DFT results

GaIn2Na (P4/mmm) by DFT-PBEsol -> computed band gap Eg 0.00 eV
SrLiAs (Pnma) by hybrid DFT (HSE06) -> computed band gap Eg 1.73 eV
In2C3N6 (R-3c) by DD-RSH-CAM with spin-orbit coupling -> computed band gap Eg 4.69 eV
GaTaRh2 (Fm-3m) by DFT (r2SCAN) -> computed band gap Eg 0.00 eV
Ni5SrP2 (R-3m) by DFT (r2SCAN) -> computed band gap Eg 0.00 eV
Sc3AsTe3 (Pm-3m) by r²SCAN+rVV10 -> computed band gap Eg 0.00 eV
Sn2Sc2Ca2O (I4/mmm) by DFT (r2SCAN) -> computed band gap Eg 0.00 eV
In2MgCu2S5 (Cm) by hybrid DFT (HSE06) -> computed band gap Eg 1.26 eV
SrBa5O6 (C2/m) by hybrid DFT (HSE06) -> computed band gap Eg 3.46 eV
pseudocubic Si3P4 (P-43m) by hybrid DFT (HSE06) -> computed band gap Eg 1.01 eV
Cu2BaO2 (I41/amd) by DD-r²SCANH with spin-orbit coupling -> computed band gap Eg 2.93 eV
Sc2OSe2 (C2/m) by hybrid DFT (HSE06) -> computed band gap Eg 1.97 eV
Ca4NdO10B3 (Cm) by hybrid DFT (HSE06) (remark: 4f levels left out) -> computed band gap Eg 6.20 eV
Bi5MgLa3 (P63/mcm) by r²SCAN+rVV10 -> computed band gap Eg 0.00 eV
AlOF (Pnma) by hybrid DFT (HSE06) -> computed band gap Eg 7.30 eV
ilmenite-type ZnGeO3 (R-3) by hybrid DFT (HSE06) -> computed band gap Eg 4.42 eV